tetragonal W2Nb5Ta in I4/mmm, (1 0 0)-oriented surface, 4.6 Å slab | HISS | calculated bandgap 0.00 eV
trigonal W2NiCoP4 in P-3m1, (10-10)-oriented surface, 8.6 Å slab | DFT-HSE06 | calculated bandgap 0.00 eV
tetragonal CoScBN in P4/nmm, (1 0 0)-oriented surface, 4.9 Å slab | PBEsol+DMFT | largest local d moment surviving at long times in the paramagnet 0.404 Bohr magnetons | maximum short-time (τ = 0) d-shell moment 1.485 Bohr magnetons | quasiparticle mass renormalization 1.444
tetragonal IrTi2Ge2 in P4/mnc | PET-MAD-S 1.6 (machine-learned potential) | volume 15.4 Å3/atom
Sc5SiS4 in I4/m | DFT-PBEsol | DOS within ~0.2 eV of EF 0.413 states/eV per atom | Voigt–Reuss–Hill shear modulus 62.49 GPa | E_VRH 155.6 GPa | second-order elastic constant C11 219.1 GPa | second-order elastic constant C12 53.38 GPa | second-order elastic constant C13 31.20 GPa
ZnSrAsF, thin (100)-oriented layer, roughly 8 angstroms thick | DFT-HSE06 | electron affinity χ 2.27 eV
tetragonal AgV4S8 in I-4m2, (0 0 1)-oriented surface, 14.4 Å slab | DFT-HSE06 | E_vac − EF 5.89 eV
cubic PbRhZrLi in F-43m, substitutional Ge on the Pb site (Ge_Pb), 1 out of 8 | DFT-r2SCAN | lattice parameter a 6.488 angstrom | doped-site bond distance d_avg, averaged over the 8 nearest neighbours 2.712 angstrom | volume change per atom -1.628 %
monoclinic Ta2Mn2O7 in C2/m | DFT-HSE06 (remark: not the ground state) | shortest nearest-neighbor distance 1.837 angstrom
trigonal AlIn3AsSb3 in P3m1, substitutional Si on the As site (Si_As), 1 out of 4 | DFT-PBEsol | DOS within ~0.4 eV of EF 0.160 states/eV per atom
Cs2SrSn2S4 in C2/m, (110) surface, 7.9 Å film | HISS+SOC (remark: doubtful: it includes the strain energy of another functional's geometry) | specific surface energy 0.14 J m-2
tetragonal Zn2CaSr3 in P4/mmm | DFT-r2SCAN | E_f -0.12 eV per atom
UCuGa in P63/mmc, (10-10) surface, 15.8 Å film | PBEsol+SOC | specific surface energy 1.39 J m-2
orthorhombic Ga2Ag2TeSe3 in Fmm2 | PET-MAD-S 1.6 (machine-learned potential) | E_f -0.46 eV per atom
AlCuV, thin (001)-oriented layer, ca. 8 Å thick, outermost copper exchanged for manganese | rev-vdW-DF2+SOC | magnetic moment per atom 1.31 μB/atom
hexagonal NiY2As2 in P63/mmc, (11-20)-oriented surface, 4.0 Å slab | PBEsol+DMFT | largest local d moment surviving at long times in the paramagnet 0.027 Bohr magnetons | maximum short-time (τ = 0) d-shell moment 0.951 Bohr magnetons